Calculated properties

monoclinic (P21/c) Hf0.5Zr0.5O2 with Nb on 12.5% of the cation sites and N on 6.25% of the anion sites, stress-free, one quasi-random Hf14Zr14Nb4O60N4 cell; PBEsol; mean static permittivity (at fixed strain): 21.7; lowest principal static permittivity (at fixed strain): 17.2; middle principal static permittivity (at fixed strain): 23.4; highest principal static permittivity (at fixed strain): 24.5
polar orthorhombic (Pca21) ZrO2 with Dy on 18.8% of the cation sites and compensating vacancies on 4.69% of the O sites, stress-free, one quasi-random Zr26Dy6O61 cell; PBEsol (remark: the polar phase is strongly distorted; a more distorted form of the stress-free polar phase is lower); mean static permittivity (at fixed strain): 29.8; static permittivity along the long axis a (at fixed strain): 24.2; static permittivity along b (at fixed strain): 28.3; static permittivity along the polar axis c (at fixed strain): 37.0